Calculated properties

* Li3N4Ni4Sr3 (space group Immm): r²SCAN volume 16.7 Å³ per atom
* MnPd6Zn5 (space group Cmmm): r²SCAN volume 14.1 Å³ per atom
* Ca5Mn3O24Ti5Y3 (space group P1): r²SCAN volume 11.2 Å³ per atom
* BaP2Pd3 (space group C2/m): r²SCAN volume 18.5 Å³ per atom